| compound | symmetry | functional | mass per unit volume [g/cm^3] | formation energy with respect to competing phases [meV atom⁻¹] | cohesive energy per atom [eV/atom] |
|---|---|---|---|---|---|
| rubidium hexafluorobismuthate (RbBiF₆) | P4₂/m | DFT (r2SCAN) | 4.50 | 14 | 3.42 |